P substituting for O (3-fold site) in GdNbO4 (space group C2/c) (1 in 16) was studied in PBEsol+U (remark: doubtful: the run may have ended in a false, metastable or unconverged electronic or spin state), where its total magnetization of the cell equals 29 Bohr magnetons.
Within r²SCAN+D3(BJ)-ATM, bromine at the chlorine position (next to 1 V) in orthorhombic K$_{2}$VCl$_{3}$F (space group Immm, no. 71) (1/15 substitution) (remark: not the ground state; doubtful: it includes the strain energy of another functional's geometry) is found to have a substitution energy E$_{sub}$ of 0.39 eV.
Titanium at the bismuth position (3-fold site) in pilsenite (Bi$_{4}$Te$_{3}$) (space group R$\bar{3}$m, no. 166) (1/16 substitution) was studied in r²SCAN+D3(BJ) (remark: doubtful), where its substitution energy E$_{sub}$ equals 1.29 eV.
A neutral nickel antisite on the phosphorus site in rhombohedral Ba$_{2}$NiP (space group R3m, no. 160) (28-atom supercell, elemental reference states) was studied in HSE06 hybrid DFT (remark: doubtful: it includes the strain energy of another functional's geometry), where its formation enthalpy equals 3.00 eV.
A neutral Fe-on-Ni antisite (next to 4 Fe and 8 Ni) in CrFe2Ni5 (space group I4/mmm) (32-atom cell, from the pure elements) was studied in PET-OMat-S (machine-learned potential), where its formation enthalpy equals -0.02 eV.
Within r2SCAN meta-GGA, Sr2NiAuN (space group P4/mmm) is found to have a lattice parameter a of 5.381 Å and a cell length c of 3.582 Å.
Lead at the aluminum position (site 1 of 2) in tetragonal Ni$_{9}$Al$_{3}$C (space group P4/mmm, no. 123) (16.7% Pb substitution) was studied in r2SCAN meta-GGA, where its lattice parameter a equals 3.692 Å, its cell length c equals 10.62 Å, its doped-site bond distance d$_{avg}$, averaged over the 12 nearest neighbours equals 2.617 Å and its relative change in volume per atom equals 3.409 %.
S substituting for N in Ti3Zn3N (space group Fd-3m) (1 in 4) was studied in DFT (PBEsol), where its density of states N(E) averaged over approximately E$_{F}$ ± 0.4 eV equals 0.697 states/eV per atom.
Within DFT (PBEsol), Sn substituting for Sb in Ba2NiSbO6 (space group Fm-3m) (1 in 4) is found to have a density of states N(E) averaged over approximately E$_{F}$ ± 0.4 eV of 0.498 states/eV per atom.
NbWMoSe6 (space group Cm) was studied in optB88-vdW, where its density of states N(E) averaged over approximately E$_{F}$ ± 0.4 eV equals 0.396 states/eV per atom.
The (11$\bar{2}$0) facet of rhombohedral KSmS$_{2}$ (space group R$\bar{3}$m, no. 166) (d$_{slab}$ = 4.1 Å) was studied in r2SCAN meta-GGA, where its E$_{surf}$ equals 0.54 J/m2.
Chlorine at the selenium position (next to 1 Ag and 3 Pt) in monoclinic Pt$_{2}$AgSe$_{4}$ (space group P2/m, no. 10) (1/16 substitution) was studied in r2SCAN meta-GGA, where its theoretical largest spacing between adjacent energy levels near the Fermi level equals 0.236 eV and its theoretical energy gap between occupied and unoccupied states equals 0.000 eV.
The (110) surface of Mg4La2PtAg (space group Amm2) (9.7 Å film) was studied in r2SCAN meta-GGA, where its work function equals 3.46 eV.
Within DFT (PBEsol), lead at the magnesium position in tetragonal ordered Mg$_{0.25}$Zn$_{0.75}$Pd (space group P4/mmm, no. 123) (25% Pb substitution) is found to have a density of states N(E) averaged over approximately E$_{F}$ ± 0.4 eV of 0.251 states/eV per atom.
monoclinic Sr$_{6}$As$_{2}$PAt$_{3}$ (space group C2/m, no. 12) was studied in DFT (PBEsol), where its compression modulus equals 29 GPa.
Within MACE-MPA-0 (machine-learned potential), cesium at the potassium position in orthorhombic potassium metaniobate (1/6 substitution) is found to have a substitution energy E$_{sub}$ of 1.16 eV.